Simulation summary

## Si2N2O, recoiling N atom, sinoite structure, axes c < b < a, bonded to 3 Si, 200-atom cell at 0 K, kicked about 3° off [001], 63° from pointing at a bonded neighbour, on a line that passes 0.2 Å from the N atom 4.8 Å ahead, one trajectory after a recoil of 61.6 eV
r2SCAN molecular dynamics results
distance of the struck atom from its site (at 293.65 fs): 2.64 Å
distance of the struck atom from its site (at 437.34 fs): 3.17 Å